First-principles data

Compound  Space group  Case  Functional  Density of states N(E) averaged over approximately E$_F$ ± 0.2 eV [states/eV per atom]
NbZrW2C4  P2/m  on the lattice of HfZrW2C4  OFR2  0.369